{"formula": "Ag3MnF6", "sg": "P21/c", "xc": "r2SCAN+U", "number of electrons in occupied 4d states per Ag atom": 9.9, "centre of gravity of the occupied Ag 4d states with respect to the top of the valence band [eV]": -1.43, "number of electrons in occupied 3d states per Mn atom": 4.8, "centre of gravity of the occupied Mn 3d states with respect to the top of the valence band [eV]": -4.24, "number of electrons in occupied 2p states per F atom": 5.7, "centre of gravity of the occupied F 2p states with respect to the top of the valence band [eV]": -4.59}